Computed values

According to HSE06, a Li dopant on a Ga site adjacent to an Al dopant on a Ga site in wurtzite GaN (charge -1, spin 1/2, about C1 symmetry, nucleus: Ga with 4 N at 1.93 to 1.96 Å, 1.94 Å from the atom with the most spin, the higher in isotropic coupling's size of 2 such) has a CQ(⁶⁹Ga) of 15.6 MHz, an asymmetry parameter of the electric-field-gradient (EFG) tensor of 0.32, a site spin magnetisation (Voronoi-cell integration) of -0.006 electrons, a s-projected spin magnetization within the atom's PAW sphere of -0.005 electrons, an integrated p spin density inside the atomic PAW sphere of -0.011 electrons and a d contribution to the site's PAW-sphere spin magnetisation of 0.008 electrons.